DFT results

antiperovskite Li3OBr, neutral O vacancy (VO), supercell size: 40 atoms, reference: pure elements; DFT-PBEsol; defect formation energy 6.51 eV
Ni4Fe3 (#166), Ga replacing Fe (GaFe) (site 2 of 2), 16.7% Ga doping; DFT-PBEsol; lattice constant a 2.498 Å; lattice constant c 42.33 Å; mean distance from the doped site to its 12 nearest neighbours 2.491 Å; change in volume per atom 1.681 %
CdZn4STe4 (Imm2); Stillinger-Weber (force field); volume 27.5 Å³ per atom
B3PAsSb (P3m1), (11-20) surface, 6.8 Å film; PBE0@PBE; computed band gap 1.60 eV
Be2CaGe2 (#67); DFT-PBEsol; lattice constant a 5.646 Å; lattice constant b 5.655 Å; lattice constant c 9.810 Å
Cd2TeS (P-4m2); CHGNet 0.3.0+D3(BJ) (machine-learned potential); volume 29.8 Å³ per atom
W4MoN5 (P-6m2); DFT-PBE; density of states within about 0.4 eV of the Fermi level 0.543 states/eV per atom
ordered GaAs0.5Sb0.5 (#8); DFT-PBEsol; computed band gap 0.00 eV [measured: GaAs0.5Sb0.5 (alloy, F-43m): band gap = 0.81 eV]
NaLi2Cu3Cl6 (P31m); PET-OMat-S+D3(BJ) (machine-learned potential); energy of formation -1.26 eV per atom
SnGeSi2O8 (#6), Bi replacing Sn (BiSn), 1-in-4 replacement; DFT (LDA) (remark: doubtful: it includes the strain energy of another functional's geometry); substitution energy 4.11 eV
4H-SiC, P replacing C (PC) (site 2 of 2), 1-in-16 replacement; DFT-PBEsol; computed widest gap near the Fermi level 0.953 eV; computed gap between filled and empty levels 0.000 eV [measured: undoped SiC (4H, P63mc): band gap = 3.26 eV (indirect)]
ilmenite-type ZnGeO3, Ga replacing Ge (GaGe), 1-in-8 replacement; PBEsol+D3 (remark: doubtful: it includes the strain energy of another functional's geometry); substitution energy 1.26 eV
InCl (001) surface (#63), thickness t = 11.3 Å; PET-OMAD-S (machine-learned potential); surface energy 0.19 J/m²
Sr3Ca2O5 (C2/m); rigid-ion Morse (force field); lowest optical phonon at the zone centre (negative if imaginary) 103.0 cm⁻¹
ordered Si0.5Ge2.5N4 (#6), neutral Ge vacancy (VGe) (site 1 of 5), supercell size: 28 atoms, reference: pure elements; DFT-PBEsol; defect formation energy 9.33 eV
Zn4Li4AsP3 (#215); DFT (LDA); mean electron mass 0.26 electron masses
Cd6Te5Se (10-10) surface (#157), thickness t = 20.8 Å; DFT-PBEsol; ionization potential 5.29 eV
GeSiO4 (C2221), N substituting for O (site 2 of 2), 1 in 16; SCAN (remark: doubtful: it includes the strain energy of another functional's geometry); substitution energy 4.87 eV
Cu2CdSnO4 (C2/m), (010) surface, 6.5 Å film; optB88-vdW (remark: doubtful: it includes the strain energy of another functional's geometry); surface energy 1.03 J/m²
Al5NiPt2Ru2 (#99); DFT-r2SCAN; density of states within about 0.4 eV of the Fermi level 0.372 states/eV per atom
In4NAs2Sb (Pmm2); DFT (LDA) (remark: doubtful: it includes the strain energy of another functional's geometry); energy of formation 0.01 eV per atom
WMoSe3Te (P3m1), Nb substituting for W, 1 in 4; PBE0 (remark: doubtful); net spin moment of the cell 0.500 μB; largest spin moment on one atom 0.102 μB
Cd4Ag7Cu (#164); PBE+D4 (remark: doubtful: it includes the strain energy of another functional's geometry); energy of mixing from Cu2Cd and Ag2Cd in the P63/mmc structure 4.728 meV/atom
ordered Ge0.125Si0.875 (#215), Al replacing Si (AlSi) (next to 1 Ge and 3 Si), 1-in-28 replacement; MACE-MPA-0 (machine-learned potential); substitution energy 0.39 eV